| crystal | symmetry | system | functional | result |
|---|---|---|---|---|
| Zr3Mn2Au | P4/mmm, tetragonal | - | GGA-PBEsol | density of states within about 0.2 eV of the Fermi level 0.839 states/eV per atom; shear modulus (Hill average) 25.61 GPa; Young's modulus (Hill average) 72.83 GPa; elastic constant C11 262.1 GPa; elastic constant C12 80.77 GPa; elastic constant C13 125.4 GPa |
| Pt5Cu7 | C2/m | (010) surface, 4.0 Å film | HSE | density of states within about 0.2 eV of the Fermi level 0.438 states/eV per atom |